Calculations on the (11-20) surface of ordered Al<sub>0.5</sub>In<sub>0.5</sub>N [R-3m] (9.2 Å thick layer) with DFT-LDA yield a work function φ of 4.75 eV. With GGA-PBEsol, we obtain for a neutral vacancy on the gallium sublattice (V<sub>Ga</sub>) in ordered In<sub>0.75</sub>Ga<sub>0.25</sub>P [P-43m] (supercell of 32 atoms) (remark: doubtful: the moment doesn't fit the electron count, so bands are partly filled on this k-mesh) a total spin moment per cell of 1.697 μ_B and a largest single-site spin moment (m<sub>max</sub>) of 0.127 μ_B. With DFT-LDA, we obtain for a neutral Al vacancy (4-fold site) in sillimanite (Al2SiO5) [Pnma] (32-atom cell, from the pure elements) (remark: doubtful: it includes the strain energy of another functional's geometry) a formation enthalpy of 13.87 eV. In the lab, bulk Ag3Sn (Pmmn) shows a band gap of 0 eV (a metal, no gap). Calculations on the (100) surface of orthorhombic Ag<sub>3</sub>Sn (9.5 Å thick layer) with r²SCAN yield a computed band gap E<sub>g</sub> of 0.00 eV. With RPBE, we obtain for ordered Hf<sub>0.75</sub>Zr<sub>0.25</sub>N [I4/mmm] a DOS near E<sub>F</sub> (about ±0.4 eV) of 0.318 states/eV per atom. Calculations on a neutral vacancy on the indium sublattice (V<sub>In</sub>) in L21 LuAu<sub>2</sub>In (supercell size: 32 atoms, reference: pure elements) with PET-MAD-S 1.6 (machine-learned potential) yield a formation enthalpy of 1.45 eV. Calculations on the (11-20) surface of AlGa<sub>2</sub>As<sub>3</sub> [P3m1] (4.0 Å thick layer) with GGA-PBEsol yield a conduction band minimum below the vacuum level of 3.75 eV. Calculations on a (100) film of Cu3Si (about 7 Å thick) with DFT-LDA yield a computed band gap E<sub>g</sub> of 0.00 eV. Calculations on a neutral vacancy on the sulfur sublattice (V<sub>S</sub>) in FeS [P4/nmm] (supercell of 32 atoms, under iron-rich conditions) with r²SCAN+rVV10 (remark: doubtful: it includes the strain energy of another functional's geometry) yield a formation enthalpy of 0.59 eV. Calculations on the (11-20) surface of InBAs<sub>2</sub> [P3m1] (5.6 Å thick layer) with GGA-PBEsol yield an average nearest-neighbor distance of 2.194 Å, an extent of the slab's atomic coordinates along the surface normal of 4.474 Å and a shortest nearest-neighbor distance of 2.019 Å. Calculations on the (11-20) surface of Ga<sub>2</sub>NP [R3m] (3.5 Å thick layer) with r²SCAN yield an average nearest-neighbor distance of 1.961 Å, an extent of the slab's atomic coordinates along the surface normal of 2.641 Å and a shortest nearest-neighbor distance of 1.849 Å. With GGA-PBE, we obtain for an antimony atom occupying a tin lattice site (Sb<sub>Sn</sub>) in Ti<sub>2</sub>CSn MAX phase (1 of 8 replaced) a unit-cell edge length a of 3.177 Å, a unit cell dimension c of 13.77 Å, an average bond length at the dopant site (12 nearest neighbors) of 3.069 Å and a volume change per atom of -0.027 %.